Computed values

Calculations on Ge on Al's site next to Mg on Al's site in alpha-Al2O3 in R-3c (charge -1, spin 1/2, about C3 symmetry) with DD-PBE0 on HSE06 geometries (remark: this charge is never the stable one) yield an integrated spin density summed over all Al sites of 0.02 electrons, an integrated spin density summed over all Ge sites of 0.41 electrons, an integrated spin density summed over all Mg sites of 0.00 electrons and an integrated spin density summed over all O sites of 0.58 electrons. With HSE06 hybrid DFT, we obtain for iridium replacing aluminum (IrAl) in wurtzite AlN (charge -1, spin 3/2, about C3v symmetry) an integrated spin density summed over all Al sites of 0.23 electrons, an integrated spin density summed over all Ir sites of 1.95 electrons and an integrated spin density summed over all N sites of 0.82 electrons.